| Formula | Symmetry | Method | Calculated direct band gap [eV] | Spectral weight of the quasiparticle peak at the VBM | Quasiparticle weight at the conduction band minimum |
|---|---|---|---|---|---|
| Ca5Si2N6 | C2/c, #15 | GW (G0W0@r2SCAN) | 3.97 | 0.77 | 0.81 |